First-principles data

wurtzite AlN in P63mc, W on Al's site, charge +1, spin 1, about C3v symmetry, nucleus: Al with 4 N at 1.87 to 1.90 Å, 3.19 Å from the atom with the most spin, mean of 6 alike by DD-PBE0 on HSE06 geometries (remark: the isotropic part lacks core polarization) -> isotropic ²⁷Al HFCC 10.0 MHz, b(²⁷Al) = (A_∥ − A_iso)/2 0.98 MHz
alpha-alumina, Nb_Al, charge 0, spin 1, about C3 symmetry, nucleus: Al with 6 O at 1.84 to 1.98 Å, 3.57 Å from the atom with the most spin, mean of 3 alike by PBEsol on HSE06 geometries (remark: the isotropic part lacks core polarization) -> isotropic ²⁷Al HFCC 10.6 MHz, b(²⁷Al) = (A_∥ − A_iso)/2 0.72 MHz